Simulation summary

Compound & Symmetry & Functional & Heat of formation [eV/atom] \\
\hline
potassium titanium antimonide KTi3Sb5 & P6/mmm & r2SCAN+rVV10 & -0.47 \\
Sn(SO4)F2 & P2_1/c & r2SCAN+rVV10 & -1.84 \\
calcium lutetium gallium oxide CaLuGaO4 & Pnma & HSE & -2.92 \\
LiSr3AlSb2Se2 & P2/m & r²SCAN & -1.50 \\
cesium vanadium carbide CsV4C4 & Cmmm & r²SCAN & -0.27 \\
Pb3LaRhTi3O12 & R3 & r²SCAN & -2.49 \\
vanadium gold carbide V4Au2C3 & P-3m1 & r²SCAN & -0.47 \\
Co4(HPO2Cl)(H2PO2)3Cl4·4H2O & P1 & r2SCAN+U+rVV10 & -1.17 \\